compound, case, functional, remark, number of electrons that the defect gives the bottom electrode's own atoms (Bader), number of electrons that the defect gives the top electrode's own atoms (Bader), Bader charge of the moved O [e], depth of the moved O past the electrode's first metal plane [Å]
(001)-oriented polar orthorhombic HfO2 (space group Pca2_1) between short-circuited (0001)-oriented ruthenium electrodes, "8 cation planes thick, hcp Ru strained to fit the film, abrupt single-domain model, polarization counted from cubic fluorite, polarized from bottom to top, with one O moved from the film's outermost layer into the electrode at the top interface, one per 79 Å², neutral cell", r2SCAN+rVV10, not checked against measurements; the electrode is strained by up to 6.4%, 0.05, -0.24, -0.94, 0.68